Computed values

Within GGA-PBEsol, ZrNiCuAl (F-43m) is found to have a density of states within about 0.2 eV of the Fermi energy of 0.447 states/eV per atom, an average band velocity magnitude at E$_{F}$ of 3.768 10⁵ m/s, a G$_{VRH}$ of 51.73 GPa, an E$_{VRH}$ of 139.7 GPa, an elastic stiffness c11 of 206.7 GPa and an elastic stiffness c12 of 129.2 GPa.
NaLiBe$_{2}$As$_{2}$ (P$\bar{3}$m1) was studied in AM05, where its total (electronic + ionic) dielectric constant equals 16.
MgHg$_{3}$S$_{4}$ (P$\bar{4}$3m) was studied in HSE, where its calculated bandgap energy equals 1.4 eV.
Within DFT-LDA, Mo$_{4}$SnGeC$_{2}$ (P$\bar{6}$m2) is found to have an E$_{f}$ of -0.1 eV/atom.